r²SCAN with HSE06 band edges predicts that a P-site vacancy (V_P) in Ca3Ga2P4 (C2/c, #15) (site 8f at 0.15 0.09 0.94, in the growth that favours it most) (remark: further charges may be stable) has an E_form at the VBM (q = +3) of 1.49 eV, an E_form at the VBM (q = +2) of 1.33 eV, an E_form at the VBM (q = +1) of 1.14 eV, an E_form at the VBM (q = 0) of 1.87 eV, an E_form at the VBM (q = -1) of 2.72 eV and an E_form at the VBM (q = -2) of 4.53 eV.
DD-RSH-CAM predicts that Mo on V's site in epsilon-Ag2V4O11 (C2/m) (site 4i at 0.15 0 0.15) has a (+/0) defect level above the top of the valence band of 1.81 eV and a (+/0) defect level below the bottom of the conduction band of 1.01 eV.
r²SCAN with HSE06 band edges gives a Mg dopant on a Ga site (Mg_Ga) in ZnGa2Se4 (zinc gallium selenide) (P-42m, #111) (remark: further charges may be stable) a (0/-) defect level above the top of the valence band of 0.49 eV and a (0/-) defect level below the bottom of the conduction band of 1.68 eV.
DFT-HSE06 predicts that interstitial Ni diffusion in ZnSe (zinc selenide) (neutral) (remark: this method missed its lab check) has a migration energy for three-dimensional diffusion of 0.51 eV.
DFT-r2SCAN gives a (10-11) slab of MnFe3 (P63/mmc, #194) (outermost layer a half-occupied layer of Fe, subsurface 2 Fe) an electron work function of 4.19 eV.
DFT-r2SCAN predicts that a pair made of a Cl dopant on a Te site and an Ag dopant on a Cd site (Cl_Te–Ag_Cd) in CdTe (cadmium telluride) has a minimum energy found with respect to the nearest pair for charge 0 and defect–defect distance 5.44 Å of 0.23 eV.
DFT-r2SCAN predicts that a (10-2) slab of Ta2S3 (P21/m, #11) (outermost layer S, subsurface Ta (out of TaS) and S) has an electron work function of 4.90 eV.
DFT-r2SCAN predicts that the (001) surface of LaNi (Cmcm) (ending in LaNi over LaNi) has an azimuthally averaged tensile surface stress of 0.8 N/m.